DFT results

| Crystal | Space group | System | Functional | Remark | Result |
|---|---|---|---|---|---|
| Ti5Si3 | P6_3/mcm | Pt impurity, chemical potentials bounded by the elemental phases or spontaneous vacancy formation, competing compounds not considered | DFT (r2SCAN) | this method missed its lab check; a lower electronic state may exist; this route is in doubt | Q (V_Ti mechanism, equilibrium, Ti-rich, from the most stable site) 7.32 eV; activation energy for Ti-vacancy-mediated diffusion at equilibrium under Si-rich conditions, referenced to the most stable site 3.88 eV |
| Ti2N | P4_2/mnm | Ag impurity, chemical potentials bounded by the elemental phases or spontaneous vacancy formation, competing compounds not considered | DFT (r2SCAN) | this method missed its lab check; this route is in doubt | Q (V_Ti mechanism, equilibrium, Ti-rich, from the most stable site) 5.56 eV; activation energy for Ti-vacancy-mediated diffusion at equilibrium under N-rich conditions, referenced to the most stable site 3.36 eV |
| TiN | Fm-3m | dissolved Cu, rich limits set by the pure elements or spontaneous vacancies, ignoring other compounds | PBEsol on r2SCAN geometries | the same calculation in r2SCAN missed its lab check | Q (V_Ti mechanism, equilibrium, Ti-rich, from the most stable site) 5.93 eV; activation energy for N-vacancy-mediated diffusion at equilibrium under Ti-rich conditions, referenced to the most stable site 2.79 eV; activation energy for Ti-vacancy-mediated diffusion at equilibrium under N-rich conditions, referenced to the most stable site 3.02 eV; Q (V_N mechanism, equilibrium, N-rich, from the most stable site) 10.04 eV |